compound; space group; case; functional; remark; result
orthorhombic Cu₃SbTe₄; Pmn2₁; Bi-for-Sb substitution (Bi_Sb), 1 in 4; DFT-LDA; doubtful: it includes the strain energy of another functional's geometry; energy of substitution -0.06 eV
triclinic Pd₃Sr₃Si; P-1; neutral Sr vacancy (V_Sr) (next to 6 Pd and 2 Si), 28-atom cell; r2SCAN meta-GGA; -; density of electronic states g(E) within roughly 0.4 eV on either side of the Fermi level 0.426 states/eV per atom
orthorhombic ZnBeS₂ (1 0 0); Pna2₁; 6.2 Å film; r2SCAN meta-GGA; -; surface energy σ 0.53 J/m²
monoclinic InZnSiN₃; Cc; -; PET-MAD-S 1.6 (machine-learned potential); -; formation energy per atom -0.67 eV atom⁻¹
PdCl₂; -; neutral Cl vacancy (V_Cl) in a sheet, 36-atom cell, Pd-rich; DFT (PBEsol); -; energy of formation 1.52 eV
monoclinic Hf₃Co₂Si₄; C2/m; neutral Co on the Si site (Co_Si) (3-fold site), 27-atom cell, from the pure elements; HSE06 hybrid DFT; doubtful: it includes the strain energy of another functional's geometry; energy of formation 1.00 eV
tetragonal Zn₄CaSi₃; P4/mmm; -; HSE12s; -; "second-order elastic constant C33 132.9 GPa; second-order elastic constant C44 56.79 GPa; Poisson's ratio (Hill) 0.258"
orthorhombic IrNiCuS₄; Imma; -; r2SCAN meta-GGA; -; density of electronic states g(E) within roughly 0.4 eV on either side of the Fermi level 0.458 states/eV per atom